Compound; Space group; Case; Theory; Remark; Result
bare tungsten(110); -; "reaction [C5H4N]* + HfCp(NMe2)3 → NMe2* + [C5H4N]Hf(C5H5)(NMe2)2* (HfCp(NMe2)3 = (cyclopentadienyl)tris(dimethylamido)hafnium) at a full inhibitor layer of pyridine (bound by pyridine → C5H4N* + ½ H2; 4.7 per nm²), 1.48 nm² periodic slab, gas held at 10 Pa"; transition-state theory on r²SCAN+rVV10; "not checked against measurements; from a constrained structure, not a true saddle; with estimated vibrations"; "log10 of the pre-exponential factor for the reaction from the adsorbed state in s⁻¹ at 250 °C 8.2; log10(k/s⁻¹) from the adsorbed state at 250 °C -47.4"
amorphous indium gallium zinc oxide with an atomic ratio of In:Ga:Zn = 1:1:2; -; "O atom (neighbours Zn at 1.95 Å (which has 4 O), Zn at 1.98 Å (4 O), Zn at 1.98 Å (4 O), In at 2.24 Å (4 O); 3.75 Å from the defect) at an O vacancy (charge +1; the missing O was bonded to 2 In and 1 Ga; nearest metals In at 2.1 Å, Ga at 2.5 Å, In at 2.6 Å, Zn at 3.1 Å and In at 4.0 Å)"; r²SCAN; "not checked against measurements; a learned potential made the glass; this form is never the stable one in HSE06"; "¹⁷O Fermi contact term -64.6 MHz; smallest-magnitude principal value of the ¹⁷O hyperfine tensor -51.3 MHz; intermediate-magnitude principal component of the oxygen-17 hyperfine interaction -51.4 MHz; largest-magnitude principal value of the ¹⁷O hyperfine tensor -91.2 MHz"
gas-phase reaction PF2 → PF + F; -; -; CCSD(T)//PBE0-D3(BJ); -; bond strength as the dissociation enthalpy at T = 298 K 490.3 kJ mol⁻¹
monoclinic HfO₂; No. 14; tantalum-carbon pair (Ta_Hf–C_O), charge -1, at a 4-fold site of O, C1 symmetry, local vibrational mode: the only one, mainly a stretch of Ta-C; r²SCAN; its lab check passed, but had no case like this; ¹²C→¹³C isotope shift of the harmonic frequency for the defect's C atom -29.8 cm-1
Al₂O₃; No. 167; corundum phase, relaxed shear deformation on the (0001) plane in the [1̄100] direction; r²SCAN; -; "normal strain εn across the shear plane at γ = 1.4% 0.0 %; normal strain εn across the shear plane at γ = 3.5% 0.1 %; normal strain εn across the shear plane at γ = 7% 0.3 %; normal strain εn across the shear plane at γ = 10.5% 0.7 %; normal strain εn across the shear plane at γ = 14% 1.3 %; normal strain εn across the shear plane at γ = 17.5% 2.0 %"
Si(100)-(2×1):H with one H on each dimer atom; -; "etch step (*Si)2Si(OH)2 + HF(g) → (*Si)SiF(OH)2 + *SiH (HF breaking the Si-Si back bond; once the site has reacted with 1 H2O), lateral cell area of 1.18 nm²"; r²SCAN+rVV10; this method missed its lab check on barriers; "forward activation barrier starting from the adsorbed reactant 1.47 eV; relative energy of the transition state, with the separated reactants as zero 1.01 eV; energy barrier for the back reaction 2.33 eV"
H-capped In₀.₅Ga₀.₅P(001)-2×2; -; reaction CH3(g) + H* → CH4(g) (abstraction by a radical) at a surface P atom, one H per dimer, 1.28 nm² cell; r²SCAN+rVV10; "this method missed its lab check on barriers; no saddle was found; one random arrangement of the alloy"; "forward barrier from the beginning of the reaction path 0.00 eV; Ea,overall incl. desorption (largest energy increase from any state to a later one) 0.15 eV"
SiI₂N(C(CH₃)(NCH(CH₃)₂))(CH(CH₃)₂)* → iPr-amd* + SiI₂* on the Ni-terminated δ-Ni₂Si(100) surface (axes b < a < c); -; iPr-amd: N,N'-diisopropylacetamidinate; harmonic transition-state theory on RPBE//rev-vdW-DF2; a bond is so stretched that an adsorbate may be little more than its pieces; log10 of the reverse reaction rate per site in s⁻¹ at unit coverages and 300 °C 2.0
gas-phase dissociative electron attachment e⁻ + Me2C=CH2 → CH3CCH2 + CH3⁻; -; parent molecule: isobutene; r²SCAN-D4//ωB97X-D3(BJ); not checked against measurements; reaction threshold energy from thermochemistry at 0 K 3.95 eV
CCCHCHCC* → CHCHCC* + C2* on Mo(321); -; -; optB88-vdW//rev-vdW-DF2; the same calculation in rev-vdW-DF2 missed its lab check; ETS − EIS, with the adsorbed reactant as initial state 0.95 eV
one Y atom on a free-standing pristine NbS₂ monolayer with the trigonal prismatic 1H structure; -; -; rev-vdW-DF2; not checked against measurements; cross-layer diffusion barrier starting at the landing site 4.56 eV
reaction 2 PtCl2(CO)2(g) + 4 Si2Cl6(g) → Pt2Si(s) + 7 SiCl4(g) + 4 CO(g); -; -; rev-vdW-DF2; this method missed its lab check, putting depositions too far uphill; "reaction energy without zero-point or thermal corrections -3.08 eV; free energy of reaction, ΔGr, at 200 °C and a partial pressure of 1 bar for each gas -6.22 eV; free energy of reaction, ΔGr, at 300 °C and a partial pressure of 1 bar for each gas -6.80 eV; free energy of reaction, ΔGr, at 400 °C and a partial pressure of 1 bar for each gas -7.36 eV"
antipolar Pbca Hf₀.₅Zr₀.₅O₂ co-doped with 3.12% Al on the cation sublattice and 1.56% F on the anion sublattice; -; fully relaxed, single Zr₁₆Hf₁₅AlO₆₃F SQS; LDA; not checked against measurements; E − E_Pca2_1 -7.4 meV per formula unit
Ti-doped m-ZrO₂ (P21/c), 12.5 cat% Ti; -; fully relaxed, single Zr₂₈Ti₄O₆₄ SQS; HSE06; not checked against measurements; average high-frequency dielectric constant ε∞ 4.67
InGaZnO₄ (amorphous, low density, 5.53 g/cm³); -; O atom (bonded to 1 In, 1 Ga and 1 Zn at 1.83 to 2.13 Å), defect-free, melt-quenched sample 5; r²SCAN with semicore states; "such values missed their lab check; a learned potential made the glass"; ¹⁷O quadrupole coupling C_Q (eQV_zz/h) 5.13 MHz
gas-phase dissociative ionization e⁻ + MoMeF2 → MoF2 + CH3⁺ + 2 e⁻; -; -; r²SCAN-D4//ωB97X-D3(BJ); not checked against measurements; reaction threshold energy from thermochemistry at 0 K 12.67 eV